Calculated properties

| Compound | Method | Remark | ΔEf (vs. Pt(s), CH4(g), H2(g)) [eV] |
|---|---|---|---|
| Pt(MeCp)(CH2)(CH3)2 adsorbed on Si-terminated PtSi(011) (axes b < a < c) | rev-vdW-DF2 | this method missed its lab check | 7.57 |